Simulation summary

formula, space group, case, theory, remark, result
trigonal Ca2TeCl2, P-3m1, "(11-20) facet, 9.0-Å-thick slab", r²SCAN, -, specific surface energy 0.5 J/m2
orthorhombic ordered Mg0.5Zn0.5Te, Pna2_1, "(010) facet, 8.9-Å-thick slab", DFT-LDA, doubtful: it includes the strain energy of another functional's geometry, specific surface energy 0.4 J/m2
monoclinic Mn2CoS6, C2/m, -, rVV10, -, density of states within about 0.4 eV of the Fermi energy 0.522 states/eV per atom; spin polarization near the Fermi level 15.88 %; max. atomic spin moment ms 2.727 Bohr magnetons
Ag8Cu, P-1, "(001) surface, 12.2 Å film", HSE, -, computed band-gap energy 0.0 eV
YbFe4Ge2, P42/mnm, "(100) surface, 10.6 Å film", HSE03, doubtful, work function 4.4 eV
tetragonal Mg2Au9Ag, P4/mmm, "substitutional Cd impurity at the Mg site (Cd_Mg), substitution level 1/4", r²SCAN-L, doubtful: it includes the strain energy of another functional's geometry, substitution energy E_sub 0.9 eV
triclinic TiCuAl2, P1, "neutral Al vacancy defect (Vac_Al) (next to 9 Al and 3 Cu), periodic cell with 36 atoms", rev-vdW-DF2, -, density of states within about 0.4 eV of the Fermi energy 0.696 states/eV per atom
tetragonal Ca3LaPd4, P4/mmm, "substitutional Y impurity at the La site (Y_La), substitution level 1/4", r²SCAN+SOC, -, density of states within about 0.4 eV of the Fermi energy 0.352 states/eV per atom
PtAg3, Pm-3m, -, EAM (force field), -, volume per atom 16 Å³/atom
tetragonal Rb2TeCl6 (rubidium hexachlorotellurate), I4/m, "(101) facet, 17.7-Å-thick slab", DFT-LDA, -, electron affinity 3.8 eV
monoclinic Ba3Sr3S2Te2Se2, P2/m, -, HSE, -, computed band-gap energy 2.6 eV
monoclinic Ba2CaLaTe4, P2/m, -, GGA-PBEsol, -, density of states within about 0.4 eV of the Fermi energy 0.338 states/eV per atom; G_Hill 21.80 GPa; E_Hill 55.51 GPa; VRH Poisson's ratio 0.273; polycrystalline longitudinal sound velocity 3.555 km s⁻¹; S-wave velocity of the polycrystalline material 1.987 km s⁻¹